{"formula": "an O vacancy near the interface of SiO2 on relaxed Si0.25Ge0.75(001)", "case": "1.5 Å into the amorphous SiO2 from interface 1, at a site bonded to 2 Si", "xc": "HISS", "remark": "one site in one model; one charge is only metastable; not converged with the cell's size; the same calculation in HSE06 missed its lab check", "transition level above valence band of Si0.25Ge0.75 (+2/+1) [eV]": -0.41, "transition level above valence band of Si0.25Ge0.75 (+2/0) [eV]": -1.11}